DFT results

Crystal, Space group, System, Method, Remark, Result
zinc-blende SnGe, -, under 1.5 GPa, DFT (PBE), without LO-TO splitting, highest Γ-point phonon frequency 225 cm⁻¹
MgCdZn4O6, P2/m, -1.6% biaxial strain in the (001) plane, r2SCAN meta-GGA, -, volume per atom 10.1 Å^3/atom